DFT results

amorphous InGaZnO₄ cooled from the melt at 3 K/ps, Zn atom (bonded to 4 O at 1.90 to 2.06 Å), defect-free, quenched sample 5 / r²SCAN with semicore states (remark: such values missed their lab check; a learned potential made the glass) / ⁶⁷Zn quadrupole coupling C_Q (eQV_zz/h) -17.7 MHz